When the (11-20) surface of MgLaSc2Pd4 (R-3m) (4.6 Å film) is calculated with r2SCAN+D3(BJ)-ATM (remark: doubtful: it includes the strain energy of another functional's geometry), the E_surf is 1.30 J/m2.